Y2In3Al3N8 [P-4, tetragonal], O_i^{0} center, relative to the pure elements, supercell of 32 atoms by r²SCAN → ΔEf -0.3 eV
Ba2Pd3Ga4Sn [C222, orthorhombic], V_Ga^{0} center (site 1 of 3), relative to the pure elements, supercell of 30 atoms by HSE (remark: doubtful: it includes the strain energy of another functional's geometry) → ΔEf 1.2 eV
Ca2AgZn2P3 [P63/mmc, hexagonal], P_Zn^{0} center, relative to the pure elements, supercell of 48 atoms by GGA-PBEsol → ΔEf 2.3 eV
MnGeCl4 [C2/m, monoclinic], V_Mn^{0} center, relative to the pure elements, supercell of 36 atoms by r2SCAN+rVV10 → ΔEf 3.6 eV
MoPt2Ag [P4/mmm], neutral Ag vacancy, 32-atom cell, from the pure elements by GGA-PBEsol → ΔEf 1.3 eV
Ta3TiVC5 [R3m, rhombohedral], Vac_V^{0} center, relative to the pure elements, supercell of 40 atoms by GGA-PBEsol → ΔEf 4.9 eV
ZrVMn4 [F-43m, cubic], neutral vanadium on the zirconium site, relative to the pure elements, supercell of 24 atoms by MACE-MPA-0 (machine-learned potential) → ΔEf 0.3 eV
CuIrGeS4 [Imma, orthorhombic], V_Cu^{0} center, relative to the pure elements, supercell of 28 atoms by HSE (remark: doubtful: it includes the strain energy of another functional's geometry) → ΔEf 1.7 eV
Ga3Al2P2Sb3 [R3m, rhombohedral], Sb_Ga^{0} center (next to 1 P and 3 Sb), relative to the pure elements, supercell of 30 atoms by HSE (remark: doubtful: it includes the strain energy of another functional's geometry) → ΔEf 2.5 eV
MgAl2Se4 [P-42m, tetragonal], Se_Mg^{0} center, relative to the pure elements, supercell of 28 atoms by SevenNet-0 (machine-learned potential) (remark: doubtful) → ΔEf 3.3 eV
Cd3Zn2S2Te3 [Cm], neutral S vacancy (next to 3 Cd and 1 Zn), 30-atom cell, from the pure elements by HSE (remark: doubtful: it includes the strain energy of another functional's geometry) → ΔEf 3.3 eV
Sr2Au2Al [Fdd2, orthorhombic], Al_Au^{0} center, relative to the pure elements, supercell of 30 atoms by SOGGA (remark: doubtful: it includes the strain energy of another functional's geometry) → ΔEf 1.1 eV